Calculated properties

Calculations on ordered Hf0.25Zr0.75O2 in P1 with DFT (PBE) (remark: doubtful) yield a formation energy of -3.5 eV per atom.

With MACE-MPA-0 (machine-learned potential), we obtain for HfTiMoN3 in Pm a formation energy of -1.3 eV per atom.

Calculations on Cd3Hg3Se5Te in P3m1 with PET-OMAD-S (machine-learned potential) yield a formation energy of -0.4 eV per atom.

With PBE+D3(BJ)+SOC, we obtain for potassium strontium chloride (KSrCl3) in P4/mbm (remark: doubtful: it includes the strain energy of another functional's geometry) a formation energy of -2.5 eV per atom.

With DFT (LDA), we obtain for a 2D sheet of NbSe2 (niobium diselenide) in P6_3/mmc (number of layers: 1) (remark: doubtful: it includes the strain energy of another functional's geometry) a formation energy of -0.8 eV per atom.

Calculations on a 2D sheet of ordered In0.5Ga0.5Se in R3m (number of layers: 1) with revPBE+D3(BJ) yield a formation energy of -0.4 eV per atom.

With DFT (LDA), we obtain for Mg4LiB3N6 in Im-3m (remark: doubtful: it includes the strain energy of another functional's geometry) a formation energy of -0.9 eV per atom.

With PET-OMat-S (machine-learned potential), we obtain for Ca3GeS in Pnma a formation energy of -1.2 eV per atom.

Calculations on Ca6As3BrCl2 in P31m with DFT (PBE) yield a formation energy of -1.7 eV per atom.

With DFT (PBE), we obtain for lanthanum yttrium niobium oxide (La2YNbO7) in Ama2 (remark: doubtful: it includes the strain energy of another functional's geometry) a formation energy of -3.3 eV per atom.

With r2SCAN+D4, we obtain for BiAlS3 in P3m1 (remark: doubtful: it includes the strain energy of another functional's geometry) a formation energy of -0.8 eV per atom.

Calculations on Ge3C in P-6m2 with PET-OMat-S (machine-learned potential) yield a formation energy of 0.6 eV per atom.

With DFT (PBE), we obtain for HfZrTi2Si8 in Cm (remark: doubtful: it includes the strain energy of another functional's geometry) a formation energy of -0.6 eV per atom.

Calculations on yttrium scandium nitride (YScN2) in C2/m with DFT (r2SCAN) yield a formation energy of -2.0 eV per atom.

With PBE+D3(BJ), we obtain for MoReS4 in Cm a formation energy of -0.7 eV per atom.

Calculations on La4Ag8Mg3In intermetallic in Pm-3m with DFT (PBE) yield a formation energy of -0.3 eV per atom.